Computed values

crystal  symmetry  system  method  remark  result
zinc blende gallium(III) arsenide  F4̄3m, cubic  O–Te defect pair (O_As–Te_As), charge +1, spin 1/2, about C1 symmetry, nucleus: Ga with 3 As at 2.46 Å, with the most spin  DD-PBE0 on HSE06 geometries  this charge is never the stable one  local spin population from Voronoi analysis 0.328 electrons
amorphous In-Ga-Zn oxide (In:Ga:Zn = 2:1:3)  -  O atom (neighbours Zn at 2.07 Å (which has 4 O), In at 2.12 Å (6 O), In at 2.12 Å (6 O), Zn at 2.18 Å (4 O), Zn at 2.40 Å (5 O); 2.4 Å from the defect) at an O vacancy with one H 2.6 Å away (charge -1; as H on metal; the missing O was bonded to 3 In and 1 Zn; the metals nearest to the vacant site are In at 1.8 Å, Zn at 2.3 Å, In at 2.3 Å, In at 2.6 Å and Zn at 2.8 Å)  LAK on r²SCAN geometries  such values missed their lab check; a learned potential made the glass; it may ionize in a larger cell; metals trap two of the electrons, and in HSE06 such forms are almost never as stable as charge +1; the sign means little, as η is near 1  electric quadrupole coupling constant C_Q of the O-17 nucleus 2.45 MHz; quadrupolar asymmetry parameter η_Q 0.91